a single silver atom on the (111) face of copper was studied in r²SCAN+rVV10 (remark: this method missed its lab check on metal adatoms), where its E_ad, free-atom reference (negative for exothermic adsorption) equals -2.726 eV.